Computed values

1. In5 Mn1 Zr1 [P4/mmm]: r²SCAN mean atoms-in-molecules (AIM) charge on Zr 1.19 e, mean atoms-in-molecules (AIM) charge on Mn 0.27 e, mean atoms-in-molecules (AIM) charge on In -0.29 e
2. Au1 Br1 S1 [P21/c]: r²SCAN+rVV10 effective mass of holes at 14° to the ab-plane normal 1.3 m_e, effective mass of holes in the b direction 1.4 m_e, hole eff. mass (14° from a) 2.7 m_e